Calculated properties

[HISS] V_O + N near the interface of a-HfO₂ on a-In₃GaZn₂O₈, at a depth of 0.5 Å in amorphous In₃GaZn₂O₈ from interface 1 (remark: one site in one model; a lower structure may be missing; the passivant doesn't stay bonded at the defect; includes a wider rearrangement of the stack; not checked against measurements): nitrogen binding energy (positive when bound, relative to the free atom) for EF at the top of the valence band of amorphous In₃GaZn₂O₈ = 9.13 eV, Eb(N) at EF = midgap of a-In₃GaZn₂O₈ (vs. free N atom, Eb > 0 means bound) = 4.35 eV
[DFT-r2SCAN] alpha-quartz SiO₂ in P3₂21, no. 154, (C_Si–N_O) defect complex, minimum-energy configuration at every charge state (remark: not checked against measurements): relaxation volume in charge state 0 = -24.2 Å3
[TASK] interstitial O near the interface of orthorhombic HfO2(100) on amorphous SiO2, 0.1 Å into the orthorhombic HfO2 from interface 1, bonded to 1 Hf + 1 O at charge +1, bonded to 1 Hf + 1 Si at charge -2 (remark: one site in one model; the same calculation in HSE06 missed its lab check): effective correlation energy U (negative for negative-U behavior), charge state 0 = 0.36 eV, effective correlation energy U (negative for negative-U behavior), charge state -1 = -1.14 eV
[DFT-HSE06] monoclinic HfO₂, (Sn_Hf–Nᵢ) defect complex, charge 0, spin 1/2, about C1 symmetry, nucleus: O with 1 Sn at 2.02 Å and 2 Hf at 2.02 to 2.13 Å, 2.76 Å from the atom with the most spin: p-projected spin magnetization within the atom's PAW sphere = 0.015 electrons
[DFT-r2SCAN] MgAl2O4 spinel in Fd-3m, interstitial Ru (remark: this charge state isn't settled): Ru–O nearest-neighbour bond length for charge 0 = 2.06 angstrom
[LAK ΔSCF on r2SCAN geometries] amorphous phase of In-Ga-Zn-O with 3:2:1 cation stoichiometry, Zn atom (neighbours O at 1.95, 1.98, 2.16 and 2.28 Å; H at 1.77 Å; nearest metal In at 3.10 Å; 1.77 Å from the defect) at interstitial H (charge -1; as H on metal; nearest metals Zn at 1.8 Å, In at 1.8 Å, In at 2.7 Å, Zn at 3.3 Å and Zn at 3.3 Å) (remark: not checked against measurements; a learned potential made the glass; usually not the lowest form at this charge; without the cell's charged background, about 0.2 eV higher per unit of positive charge): Zn 2p core-level binding energy shift relative to the Zn average in the defect-free film = -0.24 eV
[DFT-HSE06] O interstitial near the amorphous HfO₂/amorphous InGaZn₄O₇ interface, z = 4.0 Å into a-InGaZn₄O₇ (z = 0 at interface 2), nearest bonded atoms 1 O at q = +2 and 4 Zn at q = -2 (remark: one site in one model; this method missed its lab check): isotropic 17O hyperfine splitting constant of the atom bearing the most spin density, in the +1 charge state = -57.6 MHz
[r2SCAN ΔSCF] alpha-Al₂O₃ in R-3c, no. 167, (F_O–Zr_Al) defect complex, charge -2, atom: F with 2 Al at 1.81 to 1.93 Å, 5 O at 2.17 to 2.36 Å and 1 Zr at 2.20 Å, part of the defect (remark: such values missed their lab check, which had only other elements): ΔEB(F 1s) relative to F_O (q = +1) = -4.38 eV, initial-state term of ΔEB(F 1s) (reference: F on the O site, defect charge +1) = -4.20 eV, final-state screening term in ΔEB(F 1s) relative to F_O(q = +1) = -0.18 eV
[DFT-r2SCAN] Nb₂N in P-31m, no. 162, point defect Bi_Nb, rich limits from the elemental reference phases or the onset of spontaneous vacancy formation, neglecting secondary compound phases (remark: not checked against measurements): heat of solution of bulk bismuth at the Nb-rich limit = 4.90 eV, heat of solution of bulk bismuth at the N-rich limit = 3.32 eV
[DFT-PBEsol] C diffusion along the coincidence interface of Ir(111) with N-terminated wurtzite AlN(000-1), domain-matched at 4:3 surface unit cells, 30° twist, AlN carrying strains of 1% and 1% (remark: the same calculation in r2SCAN missed its lab check; an idealized interface): activation energy for diffusion along [-101] (including any defect formation energy) = 1.11 eV, activation energy for diffusion along [1-21] (including any defect formation energy) = 1.11 eV, activation energy in the easiest direction minus the bulk value = -0.62 eV, activation energy of the triple product sδD_gb minus that of bulk diffusion (easiest direction) = -2.20 eV
[r2SCAN with HSE06 band edges] ordered Hf₀.₅Zr₀.₅O₂ in P2₁, no. 4, point defect Ptᵢ, ordered alloy (remark: a lower state may be missing; spin-orbit coupling matters here, and is left out; less sure for a partly filled d or f shell; the host's gap may be too narrow): (2+/0) defect level above the top of the valence band = 2.90 eV, (2+/0) defect level below the bottom of the conduction band = 2.80 eV
[harmonic transition-state theory on rev-vdW-DF2] the reaction CH3CH* → CH2CH* + H* on Al-terminated D023-ZrAl3(110) (remark: this method missed its lab check on barriers): log10 of the forward rate constant in s⁻¹ at 200 °C = 0.8, log10 of the forward rate constant in s⁻¹ at 300 °C = 2.9, log10 of the forward rate constant in s⁻¹ at 400 °C = 4.4, 300 °C reverse rate constant per site at unit coverages, log10(k/s⁻¹) = 6.2
[DFT-r2SCAN] amorphous phase of In-Ga-Zn-O with 3:1:1 cation stoichiometry, O atom (bonded to 4 In; 3.14 Å from the defect) at interstitial H (charge -1; as a hydroxyl; nearest metals In at 2.6 Å, Zn at 2.8 Å, In at 2.8 Å, In at 2.9 Å and In at 3.0 Å) (remark: such values missed their lab check; a learned potential made the glass; it may ionize in a larger cell; metals trap two of the electrons, and in HSE06 such forms are almost never as stable as charge +1; includes a lasting rearrangement of the glass): ¹⁷O C_Q = 2.32 MHz, EFG asymmetry parameter η = 0.37
[DFT-r2SCAN] polar orthorhombic HfO₂ (space group 29) with cation-site Ho at 12.5% and compensating O vacancies on 3.12% of the O sublattice, cell relaxed to zero stress, single Hf₂₈Ho₄O₆₂ SQS, all units switched together through Pbcm, oxygen penetrating the cation planes (remark: not checked against measurements): polarisation switching barrier = 190.0 meV per formula unit, energy offset of the reversed-polarization state from the starting state, without dopant migration = 23.2 meV per formula unit, spontaneous polarization Ps (half the switched charge along c) = 70.3 μC/cm2
[LAK on r2SCAN geometries] amorphous In-Ga oxide (In:Ga = 3:1), In atom (bonded to 5 O at 2.04 to 2.22 Å), defect-free, quenched sample 5 (remark: such values missed their lab check, which had only other elements; a learned potential made the glass): ¹¹⁵In C_Q = 277 MHz
[DFT-HSE06] O interstitial near the amorphous HfO₂/amorphous InGaZnO₄ interface, 1.1 Å into the amorphous HfO2 from interface 2, bonded to 1 Hf + 1 O + 1 Zn at charge +2, bonded to 3 Hf at charge -2 (remark: one site in one model; this method missed its lab check; includes rebonding): configuration coordinate displacement ΔQ for the 0/-2 transition = 11.3 amu^½ Å
[LAK on r2SCAN geometries] a-InZnO (In:Zn = 2:1), O atom (bonded to 3 In and 1 Zn; 3.64 Å from the defect) at an O vacancy holding two H (charge 0; as two H on metals; the missing O was bonded to 4 In; nearest metals In at 2.1 Å, In at 2.3 Å, In at 2.4 Å, In at 2.8 Å and Zn at 3.7 Å) (remark: such values missed their lab check; a learned potential made the glass): ¹⁷O C_Q = 1.23 MHz
[LC-ωPBE-D3(BJ)/SMD//B3LYP-D4] the aqueous cleavage of the Si-Si bond of SiF3-SiH3 (a cluster model of silicon) by HF2⁻ with NH4⁺, 3 further explicit waters, etchant at 1 mol/L, its parts already together, associative path (remark: this method missed its lab check): largest free energy barrier at 25 °C measured from the reactants or any preceding minimum = 75.2 kJ mol⁻¹, common logarithm of the transition-state theory (TST) rate per bond per second with 1 molar pre-associated etchant at 25 °C = -0.4
[DFT-r2SCAN] InP in F-43m, no. 216, As substituting for In at the In core of a 30° Shockley partial, Burgers vector 1/6⟨112⟩, line along ⟨110⟩, glide plane (111), core structure: glide set, with its core atoms paired along the line, one defect per 16.7 Å of line: As nearest-neighbour distance at the dislocation core (q = +2) = 2.35 angstrom, Löwdin Q(As), core site, charge state +2 = 0.25 e, distance from the dislocation core center to the most stable site, q = +2 = 0.9 angstrom, excess Voronoi cell volume in the defect-free core at its preferred segregation site (charge state +2) = 5.0 %
[binary-encounter-Bethe (BEB) theory on G0W0 levels//ωB97X-D3(BJ)] gaseous Cu(OH), name: hydroxocopper (remark: not checked against measurements): electron-impact ionization rate constant (Maxwellian EEDF, Te = 2 eV) = 2e-16 m³/s, electron-impact ionization rate constant (Maxwellian EEDF, Te = 3 eV) = 1.5e-15 m³/s, electron-impact ionization rate constant (Maxwellian EEDF, Te = 5 eV) = 8.6e-15 m³/s, electron-impact ionization rate constant (Maxwellian EEDF, Te = 10 eV) = 4.1e-14 m³/s
[DFT-r2SCAN] V_As near the Al₂O₃/As-terminated In₀.₅Ga₀.₅As(001) interface, 9.7 Å into the In₀.₅Ga₀.₅As from interface 1, the upper As-terminated (001) face of In₀.₅Ga₀.₅As against Al₂O₃, site bonded to 2 Ga + 2 In (remark: one site in one model; one charge is only metastable; the same calculation in HSE06 missed its lab check): trap energy ET − EV for the +3/+1 transition, with respect to the In₀.₅Ga₀.₅As valence band = -0.52 eV, trap energy ET − EV for the +1/0 transition, with respect to the In₀.₅Ga₀.₅As valence band = 0.48 eV
[TASK] H interstitial near the GeO₂–Ge(001) interface, amorphous GeO₂ layer, 0.3 Å away from interface 2, bonded to 1 oxygen atom(s) when the charge is +1 and 1 when it is -1 (remark: one site in one model; a metastable level in HSE06; includes a wider rearrangement of the stack; the H stays a proton, with its electrons on the stack's own atoms; the same calculation in HSE06 missed its lab check): 0/-1 CTL with respect to the VBM of Ge = 0.45 eV
[DFT-r2SCAN] RuSi in Pm-3m, no. 221, Co diffusion by exchange with a vacancy, substitutional on the Ru site, paired with V_Ru: q_Bader(Co) at the transition state = -0.40 e, local magnetic moment on Co in the transition state = 0.63 μ_B, transition-state relaxation volume = -1.0 Å3, nearest cobalt-silicon distance at the transition state = 2.39 angstrom, nearest cobalt-ruthenium distance at the transition state = 2.79 angstrom
[DFT-r2SCAN] amorphous phase of In-Ga-Zn-O with 2:1:1 cation stoichiometry, O atom (bonded to 4 In; 3.37 Å from the defect) at an O vacancy (charge +2; the missing O was bonded to 1 In, 2 Ga and 1 Zn; nearest metals In at 1.9 Å, Ga at 2.2 Å, Zn at 2.2 Å, Ga at 2.3 Å and Zn at 2.9 Å) (remark: not checked against measurements; a learned potential made the glass; without the cell's charged background, about 0.2 eV higher per unit of positive charge; with the core hole its sign may differ): initial-state O 1s binding energy relative to the average for oxygen in the defect-free film = 0.35 eV, change in the atom's initial-state O 1s binding energy on introducing the defect = 0.09 eV
[RPBE] Lu2Ni2In in Cmmm, with the a axis shorter than b (remark: not checked against measurements): specific Sharvin conductance, (111) plane = 0.651 ×10¹⁵ S/m², direction-averaged specific Sharvin conductance = 0.551 ×10¹⁵ S/m²
[DD-PBE0 on HSE06 geometries] AlN, (Y_Al–Nᵢ) defect complex, charge 0, spin 1/2, about Cs symmetry, nucleus: Al with 5 N at 1.88 to 1.91 Å, 1.9 Å from the atom with the most spin: ²⁷Al nuclear quadrupole coupling constant (NQCC) = 7.54 MHz, atomic spin population (Voronoi partitioning) = -0.005 electrons
[PBE0-D3(BJ)//ωB97X-D3(BJ)] the gas-phase protolysis GeCl4 + HN(CH3)2 → GeCl3N(CH3)2 + HCl (remark: the same calculation in ωB97M-V missed its lab check on activation energies; the saddle lies below the separated products): enthalpy of the singlet transition state relative to the separated reactants at 298 K = 17.4 kJ mol⁻¹
[rev-vdW-DF2//r2SCAN+rVV10] InF3(01-12), ligand transfer F* + SiHCl(CH3)2 → Cl* + SiHF(CH3)2, which hands Cl to a top In atom (originally bonded to 6 F), 1.17 nm² cell (remark: r2SCAN+rVV10 missed its lab check on barriers; a more strongly bound state lies off this path): Ea,overall (largest rise from any state to a later one, incl. desorption) = 0.38 eV
[DFT-r2SCAN] hexagonal La₂O₃, (Ge_La–Si_La) defect complex, charge 0, C1 but nearly Cs symmetry, local vibrational mode: the 2nd highest of 4 found about its light atoms (remark: its lab check passed, but had no case like this): harmonic vibrational frequency shift on substituting ³⁰Si for the defect's ²⁸Si = -12.7 cm⁻¹
[HISS] MgO, point defect Fe_Mg, total spin moment of 5 μB in the +1 charge state and 4 μB in the 0 charge state (remark: the carrier changes its orbital on the way; such barriers missed their lab check, and real ones can be far lower): non-radiative electron-capture barrier by Marcus theory, starting from charge state +1 = 1.95 eV, Eb,p (classical, CC diagram, q = 0 before capture) = 0.81 eV, nonradiative hole capture barrier in the Marcus approximation, charge state 0 before capture = 0.73 eV
[DFT-r2SCAN] cubic diamond (C), (Ge_C–Hᵢ) defect complex, charge +1, C1 symmetry, local vibrational mode: the highest of 2, an asymmetric C-H-C stretch (remark: rough, as the stretch pulls hard on its neighbours): wave number within the harmonic approximation = 3141 cm⁻¹, harmonic mode frequency ω (96-site supercell, Brillouin zone sampled at one point) = 3121 cm⁻¹, harmonic LVM frequency ω after D-for-H substitution at the defect = 2251 cm⁻¹
[DFT-PBEsol] a-InGaZnO₄ terminated by OH at an areal density of 6.9 nm⁻², band of the bend of OH bonded to Ga and In (the 4th highest in wavenumber of 4 such; one mode per cell) at the reacting site before the step O-H* + O-AlCl2* → (O)2AlCl* + HCl (earlier: AlCl3 monomer binds at O-H and loses Cl as HCl), in-plane cell area of 1.2 nm² (remark: such values missed their lab check in r2SCAN+rVV10; one small patch, and a learned potential made the glass; other bonds also changed, which the equation doesn't show): wave number (harmonic) = 570 cm⁻¹